Computed values

Calculations on GaSeF (C2/m, #12) with vdW-DF-cx yield a cell volume per atom of 19.5 A^3/atom.

Calculations on Ta₄Pt₃ (P6/mmm, #191) with r2SCAN yield an E_form of -0.52 eV per atom.